{"formula": "BaSc2(SeO3)4", "sg": "P-1", "xc": "r²SCAN", "remark": "has imaginary modes; without LO-TO splitting", "highest zone-center phonon [cm⁻¹]": 883}
{"formula": "Pb2PO4I", "sg": "P21/c, no. 14", "xc": "r²SCAN", "remark": "without LO-TO splitting", "highest zone-center phonon [cm⁻¹]": 1085}
{"formula": "calcite-type vanadium borate", "sg": "R-3c, no. 167", "xc": "PBEsol+U", "remark": "without LO-TO splitting", "highest zone-center phonon [cm⁻¹]": 1202}
{"formula": "Cr2PrSi2C", "sg": "P4/mmm, no. 123", "xc": "r²SCAN", "remark": "without LO-TO splitting", "highest zone-center phonon [cm⁻¹]": 569}
{"formula": "LiSbS2", "sg": "C2/c, no. 15", "xc": "r²SCAN", "remark": "without LO-TO splitting", "highest zone-center phonon [cm⁻¹]": 299}
{"formula": "Sr2VWO6", "sg": "C2/m", "xc": "r2SCAN+U", "remark": "without LO-TO splitting", "highest zone-center phonon [cm⁻¹]": 778}
{"formula": "K2AgVS4", "sg": "Fddd", "xc": "r2SCAN+rVV10", "remark": "has imaginary modes; without LO-TO splitting", "highest zone-center phonon [cm⁻¹]": 484}
{"formula": "InMnBr3", "sg": "Pnma, no. 62", "xc": "r2SCAN+U+rVV10", "remark": "without LO-TO splitting", "highest zone-center phonon [cm⁻¹]": 212}
{"formula": "FeMgTeO6", "sg": "P312, no. 149", "xc": "r2SCAN+U", "remark": "without LO-TO splitting", "highest zone-center phonon [cm⁻¹]": 730}
{"formula": "Ba3Ta2S8", "sg": "P2/m", "xc": "r2SCAN+rVV10", "remark": "has imaginary modes; without LO-TO splitting", "highest zone-center phonon [cm⁻¹]": 440}
{"formula": "RbTi2(PO4)3", "sg": "R-3c", "xc": "r²SCAN", "remark": "without LO-TO splitting", "highest zone-center phonon [cm⁻¹]": 1222}
{"formula": "CrBiO4F", "sg": "C2/m, no. 12", "xc": "r²SCAN", "remark": "without LO-TO splitting", "highest zone-center phonon [cm⁻¹]": 975}